formula	symmetry	theory	remark	me* [m₀]
Ti₂Ru₃P₂	No. 160	mTASK	-	0.75
BeCdGeS₂O₂	No. 5	DFT (r2SCAN)	-	0.27
Ag₃H₂F	No. 139	MVS	-	0.31
Sr3SeTe2	P-3m1	DFT (PBEsol)	-	0.34
Cs₂KLaI₆	No. 225	hybrid DFT (HSE06)	doubtful	1.04
MgCdSnSe₂S	No. 8	AM05	doubtful: the gap is so narrow that the bands may be inverted	0.24
CaSn₂S₃	No. 164	TM	-	0.22
Hg₂SbI₂	No. 2	HSE06+D3(BJ)	-	0.32
Mg4S5O3	R3	LMBJ	doubtful	1.98
ordered AgHgScTe₀.₅S₂.₅	No. 1	BEEF-vdW	-	0.32
K2LiP	R3m	hybrid DFT (HSE06)	doubtful: it relaxed to a cell whose proportions differ from the given one's by over 8%	0.19
YNbO₄	No. 216	r²SCAN+D3(BJ)-ATM	-	0.94